Calculated properties

PBEsol ΔSCF on r2SCAN+rVV10 geometries run on monoclinic HfO2(001) after fluorination, with 7.6 F atoms/nm² in bridge sites, surface Hf atom (bonded to 4 O and 2 F, and to Cl of the adsorbate; 1.0 Å below the adsorbate-free surface's top heavy atom) beside intact adsorbed BCl3, at a coverage of 0.95/nm² (remark: its lab check passed, but had no case like this; one of several forms of this termination; the surface is metastable, as it has a lower form; partly dissociated, with a bond stretched by over 18%; less sure for a transition metal in a compound) finished: Hf 4f7/2 core-level shift with respect to the substrate line = 0.46 eV